1. FeSi-type rhodium monosilicide: r²SCAN magnetic moment 0.00 μ_B/atom
2. potassium monoferrite (#33), element: K: a learned potential, harmonic, on a structure that the potential relaxed and DFT didn't lowest zone-center optical phonon frequency (MLIP, imaginary shown as negative) 67 cm⁻¹, ML-potential frequency of the top Gamma-point phonon excluding the LO shift 775 cm⁻¹, lowest cell-doubling zone-boundary phonon frequency (MLIP, imaginary modes shown as negative) 25 cm⁻¹, largest imaginary phonon frequency from a machine-learning potential (given as negative, 0 if none) 0 cm⁻¹, highest phonon frequency from a machine-learned interatomic potential 775 cm⁻¹, average phonon frequency from a machine-learning interatomic potential 297 cm⁻¹
3. CdNi2O3 (#164), start: HSE06: spin-polarised G0W0@HSE06 (with PBE+U's spin-orbit coupling added) QP band gap E_g (G0W0/HSE06, with SOC) 2.89 eV, exchange splitting of the conduction band minimum from G0W0 on top of HSE06 including spin-orbit coupling 0.00 eV, HSE06+G0W0+SOC energy of the lowest empty d level relative to the conduction band minimum 1.91 eV
4. B12Be5 (#1): r²SCANh theoretical E_gap 0.74 eV